DFT results

r2SCAN+rVV10 run on BeGeN2 (P-3m1) finished: theoretical density = 4.72 g/cm³, energy above the lowest-energy combination of other phases = 222 meV per atom, crystal binding energy relative to isolated atoms = 4.99 eV atom⁻¹
r2SCAN+U run on Na3Fe6O10 (P1) finished: theoretical density = 4.55 g/cm³, energy above the lowest-energy combination of other phases = 48 meV per atom